When MnRhPt6 (P4/mmm) is calculated with r2SCAN meta-GGA, the theoretical Eg (with SOC) is 0.00 eV.